[DFT (LDA)] sodium zinc arsenate (#82) (remark: doubtful: it relaxed to a cell whose proportions differ from the given one's by over 8%): volume = 13.2 Å³/atom